Calculated properties

[GGA-PBEsol] NbRuRhPt [Pmmm]: resistivity ρ at 300 K = 9.5 uOhm cm